DFT results

We ran ωB97M-V/SMD//B3LYP-D4 with no outer waters on [As(HO$_{2}$)$_{3}$(OH)$_{3}$]⁻ dissolved in water (octahedral, singlet, ligand bound by 3 O, protonated at O ×3; ligand, in any protonation state: peroxide) and found that its lowest Wiberg bond order from As to the ligand's O is 0.52, its highest Wiberg bond order from As to the ligand's O is 0.54, its smallest As–O(hydroxide) Wiberg bond index (WBI) is 0.65 and its largest Wiberg index between arsenic and any coordinated OH⁻ is 0.66.